{"formula": "Tl2Cu3(SeO3)6", "sg": "P-1", "xc": "r2SCAN+U", "crystallographic density Dx [g/cm^3]": 5.39, "energy above the convex hull of competing phases [meV/atom]": -9}
{"formula": "Ca4ZrO6", "sg": "R-3c", "xc": "r2SCAN", "enthalpy of formation [eV atom⁻¹]": -3.25}
{"formula": "lanthanum diiodide", "sg": "I4/mmm", "xc": "vdW-DF3-opt2", "crystallographic density Dx [g/cm^3]": 6.18, "energy above the convex hull of competing phases [meV/atom]": -34, "electronic DOS g(EF) [per eV per atom]": 0.42}
{"formula": "tin monoxide", "sg": "Pca2_1", "xc": "r2SCAN+rVV10", "shear modulus of elasticity [GPa]": 17, "elastic modulus [GPa]": 40}
{"formula": "TiCuSn", "sg": "P6_3mc", "xc": "r2SCAN+rVV10", "enthalpy of formation [eV atom⁻¹]": -0.27}
{"formula": "HoCrTeO6", "sg": "P-31c", "xc": "r2SCAN+U", "remark": "without scattering by spins", "r2SCAN+U phonon thermal conductivity in the a direction at 300 K from Boltzmann transport theory [W/m·K]": 12.78, "lattice thermal conductivity along the b axis at 300 K (BTE, r2SCAN+U) [W/m·K]": 12.78, "lattice thermal conductivity along the c axis at 300 K (BTE, r2SCAN+U) [W/m·K]": 10.71, "r2SCAN+U Boltzmann-transport lattice thermal conductivity κl along the highest-κ direction at 300 K [W/m·K]": 12.78, "orientation-averaged κph at 300 K with all elements monoisotopic (Boltzmann transport, r2SCAN with a Hubbard U correction) [W/m·K]": 12.19}
{"formula": "CaAu2Si2", "sg": "I4/mmm", "xc": "r2SCAN", "shear modulus of elasticity [GPa]": 42, "elastic modulus [GPa]": 110}
{"formula": "BaGeWO6", "sg": "P312", "xc": "r2SCAN", "bulk modulus [GPa]": 104}